LiVF3 [R3c] by r²SCAN+U -> formation energy from the elements -3.05 eV per atom
ordered AgGaSe1.5S0.5 [C2, #5] by r²SCAN -> formation energy from the elements -0.56 eV per atom
Ga2AlTe3 [C2/m] by r²SCAN+rVV10 -> formation energy from the elements -0.43 eV per atom
cubic Sr2ZnMoO6, spin-restricted by r²SCAN -> formation energy from the elements -2.58 eV per atom